DFT results

When TiCl4 adsorbed on bare zinc-blende ZnS(110) (coverage 0.82 per nm², intact) is calculated with ωB97M-V//r2SCAN+rVV10 (remark: the same calculation in r2SCAN+rVV10 missed its lab check), the adsorption energy E_ads (negative = exothermic) is -0.78 eV.